First-principles data

| Compound | Symmetry | System | Method | Result |
|---|---|---|---|---|
| Cd₃Zn₃S₅Se | Cm, #8 | under biaxial strain of -0.5% in the (001) plane | PBEsol | longest center-to-vertex distance in the Se coordination polyhedron 2.587 angstrom; strain along the (001) plane normal 0.489 % |
| ordered CdS₀.₂₅Se₀.₅Te₀.₂₅ | Pm, #6 | under biaxial strain of -1% in the (001) plane | r2SCAN | longest center-to-vertex distance in the Se coordination polyhedron 2.693 angstrom; strain along the (001) plane normal 1.105 % |
| CdZn₂SeTe₂ | Cm, #8 | under biaxial strain of +2.4% in the (010) plane | r2SCAN | longest center-to-vertex distance in the Se coordination polyhedron 2.703 angstrom; strain along the (010) plane normal -1.700 % |
| ordered Sb₂Se₁.₅S₁.₅ | Pmn2₁, #31 | - | PBE+D3(BJ) | longest center-to-vertex distance in the Se coordination polyhedron 3.050 angstrom |
| SbSeS | C2/m | at 1.5 GPa | PBE+D3(BJ) | longest center-to-vertex distance in the Se coordination polyhedron 2.802 angstrom; relative change in volume ΔV/V_0 -4.175 % |
| ordered W₀.₂₅Mo₀.₇₅Se₀.₂₅Te₁.₇₅ | Pm, #6 | -0.5% uniaxial strain parallel to [100] | PBE+D3(BJ) | longest center-to-vertex distance in the Se coordination polyhedron 2.664 angstrom; mean lateral strain ε_lat 0.190 % |
| Se | Pmma | - | r²SCAN+D3(BJ) | longest center-to-vertex distance in the Se coordination polyhedron 2.700 angstrom |
| ordered WS₀.₇₅Se₁.₂₅ | Cm, #8 | -1.5% uniaxial strain parallel to [010] | PBE+D3(BJ) | longest center-to-vertex distance in the Se coordination polyhedron 2.546 angstrom; mean lateral strain ε_lat 0.248 % |